DFT results

Calculations on B1 C2 Zn2 in I4/mmm, tetragonal with PET-OMat-S (machine-learned potential) yield an elastic tensor component C44 of 26.48 GPa, a VRH Poisson's ratio of 0.377, a longitudinal sound velocity vl (polycrystalline) of 5.848 km s⁻¹, a transverse acoustic velocity vT in polycrystalline form of 2.595 km s⁻¹ and a Debye temperature from elastic wave velocities of 394.8 K.
With MACE-MPA-0 (machine-learned potential), we obtain for ordered TiIn0.5Al0.5 in I-4m2, tetragonal an elastic tensor component C44 of 60.29 GPa and a VRH Poisson's ratio of 0.279.
With PET-OMAD-S (machine-learned potential), we obtain for WMo2Ta in P4/mmm an elastic tensor component C44 of 78.74 GPa, a VRH Poisson's ratio of 0.335, a longitudinal sound velocity vl (polycrystalline) of 5.045 km s⁻¹, a transverse acoustic velocity vT in polycrystalline form of 2.511 km s⁻¹ and a Debye temperature from elastic wave velocities of 333.6 K.
Calculations on Ba1 Co2 Si2 in I4/mmm, tetragonal with PET-OMat-S (machine-learned potential) yield an elastic tensor component C44 of 52.35 GPa, a VRH Poisson's ratio of 0.233, a longitudinal sound velocity vl (polycrystalline) of 5.075 km s⁻¹, a transverse acoustic velocity vT in polycrystalline form of 2.996 km s⁻¹ and a Debye temperature from elastic wave velocities of 370.2 K.
Calculations on Ga2 Y1 Zn2 in I4/mmm, tetragonal with SevenNet-l3i5 (machine-learned potential) yield an elastic tensor component C44 of 3.43 GPa, a VRH Poisson's ratio of 0.449, a longitudinal sound velocity vl (polycrystalline) of 3.789 km s⁻¹, a transverse acoustic velocity vT in polycrystalline form of 1.148 km s⁻¹ and a Debye temperature from elastic wave velocities of 147.0 K.
Calculations on Pb2SnS3 in P-3m1 with PET-OMAD-S (machine-learned potential) yield an elastic tensor component C44 of 46.38 GPa, a VRH Poisson's ratio of 0.293, a longitudinal sound velocity vl (polycrystalline) of 3.527 km s⁻¹, a transverse acoustic velocity vT in polycrystalline form of 1.908 km s⁻¹ and a Debye temperature from elastic wave velocities of 216.8 K.
Calculations on Ag2 Ti1 in P4/nmm, tetragonal with EAM (force field) yield an elastic tensor component C44 of 47.57 GPa, a VRH Poisson's ratio of 0.363, a longitudinal sound velocity vl (polycrystalline) of 4.049 km s⁻¹, a transverse acoustic velocity vT in polycrystalline form of 1.878 km s⁻¹ and a Debye temperature from elastic wave velocities of 242.5 K.
Calculations on ZnGa2GeO6 in P-3m1 with PET-MAD-S 1.6+D3(BJ) (machine-learned potential) yield an elastic tensor component C44 of 29.06 GPa and a VRH Poisson's ratio of 0.267.
With PET-OMAD-S (machine-learned potential), we obtain for Al4 As4 Cd1 Te1 in R3m, rhombohedral an elastic tensor component C44 of 20.88 GPa, a VRH Poisson's ratio of 0.304, a longitudinal sound velocity vl (polycrystalline) of 4.721 km s⁻¹, a transverse acoustic velocity vT in polycrystalline form of 2.503 km s⁻¹ and a Debye temperature from elastic wave velocities of 285.8 K.
Calculations on P2 Se3 in P-3m1, trigonal with LDA yield an elastic tensor component C44 of 9.82 GPa and a VRH Poisson's ratio of 0.284.
Calculations on MgCd2Hg2Se5 in R3m with PBEsol yield an elastic tensor component C44 of 12.70 GPa, a VRH Poisson's ratio of 0.368, a longitudinal sound velocity vl (polycrystalline) of 3.362 km s⁻¹, a transverse acoustic velocity vT in polycrystalline form of 1.536 km s⁻¹ and a Debye temperature from elastic wave velocities of 169.7 K.
Calculations on YZn3Al4 in P4/mmm with PET-MAD-S 1.6 (machine-learned potential) yield an elastic tensor component C44 of 52.98 GPa, a VRH Poisson's ratio of 0.260, a longitudinal sound velocity vl (polycrystalline) of 5.808 km s⁻¹, a transverse acoustic velocity vT in polycrystalline form of 3.309 km s⁻¹ and a Debye temperature from elastic wave velocities of 419.1 K.